Calculated properties

reaction of F⁻(aq) with the low-k SiOCH model cluster Si(OH)3-CH3 that breaks the Si–C bond, no further explicit waters, etchant at 1 mol/L, associative path by PBE0-D3(BJ)/SMD//B3LYP-D4 (remark: this method missed its lab check; B3LYP-D4 and ωB97M-V disagree, so the saddle may be misplaced; with so few waters the barrier may be far off) -> largest free energy barrier at 25 °C measured from the reactants or any preceding minimum 116.8 kJ/mol, lg(k/s⁻¹) per bond from Eyring theory at 25 °C and c(etchant) = 1 mol/L -7.7
H_i in a-In-W-Zn-O (In:W:Zn = 3:1:2), charge +1, as a hydroxyl whose O is bonded to In at 2.15 Å, W at 2.17 Å, In at 2.63 Å, with the next O 1.88 Å from H by r²SCAN (remark: a learned potential made the glass; this method's wavenumbers just missed their lab check) -> ω(O-H), harmonic stretch 3405 cm^-1, O–H bond length 0.982 Å, Bader charge of H 0.62 e
otherwise uncovered Si0.5Ge0.5(001)-2×1, commensurate with the silicon lattice at −2.0% strain, reaction SiH2Cl* → SiH2* + Cl* (decomposition of an adsorbed fragment; the group's Cl moves to a surface Si atom that is three or more bonds from its site, and its Si atom bonds to a surface Si atom that is two bonds from its site) at the two atoms of one dimer (Si-SiH2Cl and Si-Cl), 2.36 nm² cell by RPBE//r2SCAN+rVV10 (remark: r2SCAN+rVV10 missed its lab check on barriers; a state with two lone dangling bonds may have a lower, spin-polarized form; one random arrangement of the alloy; the reference surface relaxed to a lower form) -> activation energy Ea 0.75 eV, ΔE‡_rev 1.04 eV
V_Ga near the Al2SiO5/(0001)-oriented GaN interface, 6.1 Å into the GaN from interface 1, the Ga face, (0001), of GaN against Al2SiO5, at a site bonded to 4 N by TASK (remark: one site in one model; the defect moves or rebonds away from this site; not converged with the cell's size; the same calculation in HSE06 missed its lab check) -> +3/0 CTL relative to the GaN VBM 0.17 eV
SiO2(101) (α-cristobalite, OSiMe3: 2.4 nm⁻², OH: 2.4 nm⁻²), O atom (in a molecule with no bond to the surface; bonded to C; accepting an H bond from O) of intact adsorbed benzaldehyde, coverage 0.61 per nm² by r2SCAN ΔSCF on r2SCAN+rVV10 geometries (remark: its lab check passed, but had no case like this; one of several forms of this termination; at best metastable, as a reacted form is lower) -> EB(O 1s) (adsorbate-free surface E_vac = 0, calibrated to one experimental line) 537.09 eV, O 1s CLS relative to the substrate component -0.17 eV, initial-state component of the O 1s binding energy shift with respect to the substrate line 0.54 eV, O 1s XPS shift due to final-state effects, measured from the substrate's own peak -0.71 eV
VN [P-6m2], In migration by the vacancy mechanism, on V's site, paired with a vacancy of V by r²SCAN (remark: a structure wasn't relaxed in its final electronic state) -> Bader charge of In in the lowest-energy configuration 1.54 e, magnetic moment of the indium atom in the minimum-energy configuration 0.01 μ_B, ground-state relaxation volume 6.4 Å³, d_min(In-N) in the lowest-energy configuration 2.14 Å, d_min(In-V) in the lowest-energy configuration 2.66 Å
Al3Ti [I4/mmm], free-standing 1.83 nm thick (112) film, D022 structure, 8 atomic layers, 300 K, current along [11-1], by projection on atomic spheres by r²SCAN (remark: magnetic here, unlike the bulk, perhaps spuriously; functionals differ widely on its moments) -> fraction of the ballistic conductance carried by layer 7 from the top (Al/Ti) 11.4 %, fraction of the ballistic conductance carried by layer 8 from the top (Al/Ti) 16.5 %
bare InP(110), surface P atom (bonded to 3 In, and to Ti of the adsorbate; 0.2 Å below the adsorbate-free surface's top heavy atom) beside the adsorbed product of the step Ti(NMe2)4 → Ti(NMe2)3* + NMe2*, coverage 0.68 per nm² by HSE06 ΔSCF on r2SCAN+rVV10 geometries (remark: its lab check passed, but had no case like this; the product may have lower forms) -> EB(P 2p3/2) (adsorbate-free surface E_vac = 0, calibrated to one experimental line) 133.41 eV, P 2p3/2 CLS relative to the substrate component 0.07 eV
Ir(acac)3 adsorbed on Ir(100), acac: acetylacetonate by detailed balance with unit sticking on r2SCAN+rVV10//rev-vdW-DF2 (remark: the same calculation in rev-vdW-DF2 missed its lab check on binding energies) -> log₁₀ of the desorption rate coefficient in s⁻¹ at 200 °C -19.4, log₁₀ of the desorption rate coefficient in s⁻¹ at 300 °C -12.1, log₁₀ of the desorption rate coefficient in s⁻¹ at 400 °C -7.0
hydroxyl-terminated α-Al2O3(0001) at a bridging OH coverage of 15.3 nm⁻², Al atom (in a molecule with no bond to the surface; bonded to 3 C) of intact adsorbed Al2Me6, coverage 0.73 per nm² by PBEsol ΔSCF on r2SCAN+rVV10 geometries (remark: its lab check passed, but had no case like this; partly dissociated, with a bond stretched by over 18%) -> Al 2p3/2 CLS relative to the substrate component -0.50 eV
CH2CHCH2 adsorbed on Si-terminated PtSi(011) (axes b < a < c) with 12.7 Pt per nm² adsorbed beforehand, 1.58 nm² cell by rev-vdW-DF2 (remark: this method missed its lab check on clean surfaces; the surface itself rearranges; the layer rearranges into a lower form than its reference; the layer has a lower arrangement that the search missed; the layer is metastable) -> formation energy (reference species: CH4(g), H2(g)) 1.84 eV
tetragonal germania, Tc_Ge, charge -1, spin 1, about D2h symmetry, nucleus: O with 3 Ge at 1.87 to 1.92 Å, 3.94 Å from the atom with the most spin, mean of 8 alike by r2SCAN on HSE06 geometries (remark: in a test radical the isotropic part was over 25% off the all-electron value) -> isotropic ¹⁷O HFCC -1.59 MHz, electron–nuclear dipolar coupling constant T for ¹⁷O (A∥ = A_iso + 2T) -0.27 MHz
reaction CH2C(O)CHCHCHCH* + O* → CH2C(O)CHCHCHC* + OH* on the Pt(111) surface by rev-vdW-DF2 (remark: this method missed its lab check) -> ETS − EIS, with the reactants adsorbed separately as the initial state 1.46 eV
clean W(110), Al atom (bonded to 3 C, and to 3 W of the surface) of intact adsorbed AlMe3, coverage 0.88 per nm² by r2SCAN+rVV10 (remark: at best metastable, as a reacted form is lower) -> shortest Al–C bond length 2.00 Å, largest bonded Al–C distance 2.01 Å, smallest r(Al–W) to a substrate atom 2.69 Å, d_max(Al–W) to the surface 2.73 Å, Δz above the uppermost heavy atom of the adsorbate-free surface 2.2 Å
ruthenium aluminide [Pm-3m], Os_Al, rich limits set by the pure elements or spontaneous vacancies, ignoring other compounds by RPBE on r2SCAN geometries (remark: not checked against measurements) -> Os impurity formation energy in the Ru-rich limit, referenced to bulk Os 0.75 eV, Os impurity formation energy in the Al-rich limit, referenced to bulk Os 2.02 eV
TaN [P-62m], Re migration by the vacancy mechanism, on Ta's site, paired with a vacancy of Ta, rich limits set by the pure elements or spontaneous vacancies, ignoring other compounds by PBEsol on r2SCAN geometries (remark: the same calculation in r2SCAN missed its lab check; may not be converged with the cell's size; diffusion in real samples may be far faster) -> diffusion activation energy at the equilibrium vacancy concentration under Ta-rich conditions 6.22 eV, diffusion activation energy at the equilibrium vacancy concentration under N-rich conditions 3.53 eV
molybdenum cluster (n = 2) on a bare GaAs(110) substrate, lowest form found, including any reaction with the surface by PBEsol (remark: the same calculation in r2SCAN+rVV10 missed its lab check; may include a change of the surface itself; an atom lies within the surface; it reacts with the surface, and a lower structure may well be missing) -> Eb/n relative to isolated adatoms (positive = attractive) 0.68 eV
indium gallium zinc oxide [R3m], Rh_In, ordered model, neutral by r2SCAN + T-matrix (remark: not checked against measurements; the real, disordered material conducts heat much less well) -> first (lowest) phonon-scattering resonance frequency, from phase shifts, whether sharp or broad 4.0 THz
the reaction HCOOH* → COOH* + H* on Mo(321) precovered with 2.7 CH2CHCH2 per nm², 1.11 nm² cell by rev-vdW-DF2 (remark: this method missed its lab check on clean surfaces' barriers; the barrier may be too high, as the path starts above the reactants' lowest state; any barrier to entering the layer is left out) -> Ea,app (from the gas-phase reactant) -1.04 eV
4H-silicon carbide, nearest-neighbor Si_C–O_i pair, on the quasi-cubic site of C, net spin 1 μB at charge +3 and 0 μB at charge +2 by DD-r2SCAN + one-dimensional multiphonon theory with HSE06 coupling (remark: one charge is never the lowest (negative U); the repulsion is overstated; such values missed their lab check badly, and real capture can be far faster) -> direct nonradiative multiphonon hole capture cross section at T = 300 K, initial charge state +2 5.3e-20 cm²
rutile titania, Re_Ti, net spin 2 μB at charge +1 and 3 μB at charge 0, in a metastable form at charge +1 by HSE06 (remark: the carrier changes its orbital on the way; depends on the cell's size; the host also self-traps holes; such barriers missed their lab check, and real ones can be far lower) -> Marcus barrier for hole capture in charge state 0 0.68 eV
monoclinic hafnia [P21/c], nearest-neighbor Ba_Hf–Ta_Hf pair, charge -2, spin 1/2, about C1 symmetry, nucleus: O with 3 Hf at 2.02 to 2.40 Å, 1 O at 2.32 Å and 1 Ta at 2.35 Å, 2.35 Å from the atom with the most spin by r2SCAN on HSE06 geometries (remark: in a test radical the isotropic part was over 25% off the all-electron value) -> isotropic ¹⁷O HFCC -3.10 MHz, electron–nuclear dipolar coupling constant T for ¹⁷O (A∥ = A_iso + 2T) -2.82 MHz
wurtzite AlN [P63mc], Au on Al's site, charge +2, spin 1, about C3v symmetry, nucleus: Al with 4 N at 1.87 to 1.96 Å, 3.11 Å from the atom with the most spin, mean of 3 alike by HSE06 (remark: the isotropic part lacks core polarization) -> isotropic ²⁷Al HFCC 2.09 MHz, b(²⁷Al) = (A∥ − A_iso)/2 0.34 MHz
bare monoclinic ZrO2(-111), O atom (in C4H9O; bonded to C, and to Zr of the surface; accepting an H bond from O) of reacted tBuOH (split into C4H9O (on Zr) and H (on O)), coverage 0.75 per nm² by PBEsol ΔSCF on r2SCAN+rVV10 geometries (remark: not checked against measurements; other products may be lower) -> core-level O 1s binding-energy shift (relative to O bonded to H and C in gaseous tBuOH) -2.47 eV